Calculated properties

HSE06 hybrid DFT run on MoBr2Cl2 (C2/m) (remark: doubtful: it includes the strain energy of another functional's geometry) finished: energy of mixing from MoBr4 and MoCl4 in the C2/m structure = -7.945 meV/atom